Task: estimate the r2SCAN ΔSCF on r2SCAN+rVV10 geometries result for an N atom (bonded to 2 C and Si, and to Hf of the surface) of intact adsorbed SiH3(NEt2) on amorphous HfO2 with 6.7 OH per nm² (coverage 0.84 per nm²) (remark: not checked against measurements; one small patch, and a learned potential made the glass).
Answer: core-level N 1s binding-energy shift (relative to N bonded to 2 C and Si in gaseous SiH3(NEt2)) -0.43 eV, initial-state part of the N 1s shift (relative to N bonded to 2 C and Si in gaseous SiH3(NEt2)) 0.94 eV and final-state (screening) part of the N 1s shift (relative to N bonded to 2 C and Si in gaseous SiH3(NEt2)) -1.37 eV